| formula | system | functional | remark | infrared band strength per cell for out-of-plane polarisation [km/mol] |
|---|---|---|---|---|
| α-cristobalite SiO2(101) slab bearing 4.9 single silanols (≡Si-OH) per square nanometer of surface | band of the O-H stretch of weakly hydrogen-bonded OH bonded to Si (the higher in wavenumber of 2 such; one mode per cell) at the reacting site after the step O-MoOCl3* + NH3 → O-MoOCl2(NH2)* + HCl (earlier: MoOCl4 binds at O-H and loses Cl as HCl), lateral cell size 1.6 nm² | rev-vdW-DF2 | not checked against measurements; the product may have lower forms | 2.9 |